Calculated properties

BaSn2O3 (barium tin oxide) (C2, no. 5) by r²SCAN => elastic constant C44 8.6 GPa, elastic constant C55 15.2 GPa, elastic constant C66 17.6 GPa, elastic constant C15 -3.8 GPa, elastic constant C25 1.5 GPa, elastic constant C35 -1.4 GPa
CuAmBr6 (copper americium bromide) (C2/m, no. 12) by r2SCAN+rVV10 => magnitude of the Cu spin magnetic moment with spin-orbit coupling 0.52 μ_B, magnitude of the Am spin magnetic moment with spin-orbit coupling 5.22 μ_B, magnitude of the Br spin magnetic moment with spin-orbit coupling 0.14 μ_B, spin contribution to the total magnetic moment with SOC 3.91 μB per formula unit